DFT results

- monoclinic HfOSn₂Ti₅ [Cm, #8]: optB88-vdW near-Fermi-level density of states (DOS, window half-width ≈ 0.2 eV) 0.954 states/eV per atom
- cubic AsLiMgPt [F-43m, #216]: r2SCAN ρ 8.198 g/cc, average nearest-neighbor distance 2.706 Å, unit cell dimension a 6.250 Å, average distance from the As site to its 8 nearest neighbors 2.706 Å
- orthorhombic Ga₂MnO₈Sb [Cmmm, #65]: r2SCAN enthalpy of formation -1.7 eV atom⁻¹
- rhombohedral MgMnO₆Sn₂ [R3, #146]: PBEsol net magnetic moment μ 0.5 μB per atom
- HfTi2Zn2Al2 [Cm], Cm order with 50% unlike pairs: r2SCAN ρ 6.695 g/cc, average nearest-neighbor distance 2.650 Å, unit cell dimension a 8.359 Å, cell parameter along the b axis 5.808 Å, lattice constant c 9.608 Å, conventional unit cell angle β 102.6 deg
- Nb3V5Ag [Imm2]: r2SCAN volume per atom 15 Å³ per atom
- tetragonal GeHfO₈Si₂ [I-4m2, #119]: PBEsol softest optical mode frequency at q = 0 (negative if unstable) -68.48 cm⁻¹, average high-frequency dielectric constant 4.378, static refractive index n(0) averaged over directions 2.092
- hexagonal MoPd₅ [P-62m, #189]: MS-B86bl near-Fermi-level density of states (DOS, window half-width ≈ 0.2 eV) 0.988 states/eV per atom
- tetragonal ordered Ni₂Ge₀.₅Si₀.₅ [P4/mmm, #123]: PBEsol enthalpy of formation -0.3 eV atom⁻¹
- monoclinic O₆Si₂Ti [C2, #5], shear strain of +3.6% between the [001] and [010] directions: r2SCAN (remark: doubtful) conduction-band effective mass 6.66 m0
- tetragonal Br₂Li₄O [I4/mmm, #139], (110)-plane biaxial strain: -1%: r2SCAN-L volume per atom 15 Å³ per atom
- tetragonal ordered Hf₀.₇₅Zr₀.₂₅Cu [P4/mmm, #123]: HLE17 (remark: doubtful) largest atomic spin magnetic moment 0.600 Bohr magnetons